Computed values

gas-phase reaction SiCl(CH3)3 + SiH(OSiH3)3 → Si(CH3)3(Si(OSiH3)3) + HCl, second reactant: a molecular model of a hydride; surface modeled: silica
functional: ωB97X-D3(BJ)
Si-Si distance (new bond in the first product): 2.32 Å
Si-Si Mayer bond order (new bond in the first product): 0.89
Hirshfeld charge q(Si) at the first product's reaction site: 0.30 e
new H–Cl bond length in the second product: 1.28 Å
BO_Mayer(H–Cl) of the new bond in product 2: 0.99

second transition state in the aqueous cleavage of the Si-Si bond of Si(OH)F2-SiH3 (a cluster model of silicon) by HF2⁻, 3 further explicit waters, etchant at 1 mol/L, associative path; at this point: Si-F forms and 3 H transfers
functional: B3LYP-D4/C-PCM
Si–Si(leaving group) distance: 2.369 Å
absolute value of the imaginary frequency: 229 cm^-1
d(Si–F) of the forming bond: 2.170 Å
angle between the incoming and leaving groups at the reaction center: 80 deg

third intermediate in the aqueous cleavage of the Si-Si bond of SiH2F-SiH3 (a cluster model of silicon) by HF2⁻, 3 further explicit waters, etchant at 1 mol/L, associative path; at this point: with the bond broken and a new group on the center
functional: B3LYP-D4/C-PCM
Si–Si(leaving group) distance: 5.257 Å

second transition state in the aqueous cleavage of the Si-Si bond of SiH-Si at a corner of a ten-atom cage cut from silicon and capped with H, as on a (111) face (a cluster model of silicon) by HF, 3 further explicit waters, etchant at 1 mol/L, associative path; at this point: Si-Si breaks and H transfer
functional: B3LYP-D4/C-PCM
Si–Si(leaving group) distance: 3.553 Å
absolute value of the imaginary frequency: 118 cm^-1

gas-phase oxidative addition Ru(dmbd)(CO)2 + Si2H6 → Ru(SiH3)2(dmbd)(CO)2, dmbd: 2,3-dimethylbutadiene
functional: ωB97X-D3(BJ)
remark: the bond is only partly broken in the product
Si–Si distance of the broken bond in the product: 2.80 Å
residual Mayer bond order of the cleaved Si-Si bond in the product: 0.29
Ru-Si distance (shorter new bond in the product): 2.42 Å
Ru-Si Mayer bond order (shorter new bond in the product): 0.70
Ru-Si distance (longer new bond in the product): 2.43 Å
Ru-Si Mayer bond order (longer new bond in the product): 0.68